{"formula": "NH3OF4", "sg": "R3m", "xc": "r2SCAN+rVV10", "formation energy per atom [eV/atom]": -1.26}
{"formula": "Li5ZnAlSn", "sg": "R3m, rhombohedral", "xc": "r2SCAN meta-GGA", "minimum principal-axis plasma energy ħω_p,min [eV]": 6.01, "solar absorptance of a flat surface [%]": 37, "plasmonic FOM (−Re ε/Im ε) at 800 nm": 3.13, "R(800 nm) [%]": 84, "daylight transmittance at a film thickness of 10 nm [%]": 55, "difference in reflectivity between polarization directions at a wavelength of 800 nm [points]": 1}
{"formula": "BaIrF", "sg": "R-3m, rhombohedral", "xc": "r2SCAN+rVV10", "remark": "the magnetic order is undecided", "largest atomic magnetic moment [Bohr magnetons]": 0.39, "μ0M [T]": 0.07, "absolute value of the spin polarization at EF [%]": 35, "magnetic energy difference ΔE = E_other − EFM (lowest-energy other order) [meV per magnetic atom]": -4}
{"formula": "CaC6", "sg": "P6/mmm, hexagonal", "xc": "r2SCAN meta-GGA", "total magnetic moment per atom [μ_B/atom]": 0.00}
{"formula": "scandium monohydride (ScH)", "sg": "F-43m, cubic", "xc": "r2SCAN+rVV10", "crystal density [g/cm^3]": 2.88, "formation energy with respect to competing phases [meV/atom]": 91, "atomization energy per atom [eV/atom]": 3.77, "electronic density of states at the Fermi level N(EF) [per eV per atom]": 0.48}
{"formula": "TlLu2CuTe4", "sg": "R3m, rhombohedral", "xc": "r2SCAN meta-GGA", "ε_inf": 9.81}
{"formula": "NaAlSe2", "sg": "I4/mcm", "xc": "DD-r2SCANH with spin-orbit coupling", "calculated VBM–CBM gap [eV]": 4.12}
{"formula": "KAuBr2", "sg": "I-42m, tetragonal", "xc": "r2SCAN+rVV10", "mean atomic volume [A^3/atom]": 31.1}
{"formula": "Tb5O4I3Cl4", "sg": "P3, trigonal", "xc": "HSE06 hybrid DFT", "remark": "4f levels left out", "calculated minimum vertical gap between the valence and conduction bands [eV]": 4.07}
{"formula": "YRh3Si2", "sg": "P6/mmm, hexagonal", "xc": "r2SCAN+rVV10", "largest principal value of ωp [eV]": 7.37, "plasma frequency anisotropy ωp,max/ωp,mid": 2.6}
{"formula": "CuNbO3", "sg": "R3c, rhombohedral", "xc": "r2SCAN, of the electrons alone, at long wavelengths", "refractive index": 3.159, "refractive index anisotropy (Δn)": 0.278}
{"formula": "Ac3InO6", "sg": "R-3, rhombohedral", "xc": "r2SCAN meta-GGA", "calculated VBM–CBM gap [eV]": 3.26}